DFT results

Q: What does PET-MAD-S 1.6 (machine-learned potential) give for AuMg5(10-10) [R32, no. 155] (4.6 Å film)?
A: The surface energy is 0.82 J/m².

Task: estimate the GGA-PBEsol result for the (11-20) surface of BaSi2 [P6/mmm] (8.2 Å film).
Answer: surface energy 0.52 J/m²

Q: What does GGA-PBEsol give for CoNi2Si6(100) [Immm, no. 71] (7.6 Å film)?
A: The surface energy is 1.63 J/m².

Task: estimate the optB86b-vdW result for C2GeSi2Sn(010) [Cm, no. 8] (6.9 Å film) (remark: doubtful: it includes the strain energy of another functional's geometry).
Answer: surface energy 1.42 J/m²

Task: estimate the DFT-LDA result for pyrite iron disulfide(001) [Pa-3, no. 205] (7.9 Å film) (remark: doubtful).
Answer: surface energy 1.60 J/m²

Task: estimate the DFT-LDA result for FeMoP(001) [Pnma, no. 62] (13.3 Å film) (remark: doubtful: it includes the strain energy of another functional's geometry).
Answer: surface energy 3.30 J/m²

Q: What does vdW-DF-cx give for the (10-10) surface of TiC [P63/mmc] (12.4 Å film) (remark: doubtful: it includes the strain energy of another functional's geometry)?
A: The surface energy is 2.26 J/m².
As measured, TiC (Fm-3m) has a mean surface energy of 1.19 J/m² (face).

Q: What does PET-OMat-S (machine-learned potential) give for the (100) surface of orthorhombic ZnSiN2 [Pna21] (13.1 Å film)?
A: The surface energy is 1.86 J/m².

Q: What does GGA-PBE give for the (10-10) surface of wurtzite GaN [P63mc] (11.2 Å film)?
A: The surface energy is 1.56 J/m².

Task: estimate the PET-OMat-S (machine-learned potential) result for CoFe2(010) [Cmmm, no. 65] (11.8 Å film).
Answer: surface energy 2.37 J/m²

Q: What does MACE-MPA-0 (machine-learned potential) give for the (010) surface of SnS [Pnma] (10.0 Å film)?
A: The surface energy is 0.37 J/m².

Q: What does PET-OMAD-S (machine-learned potential) give for CsRb3(110) [Fm-3m, no. 225] (4.0 Å film)?
A: The surface energy is 0.07 J/m².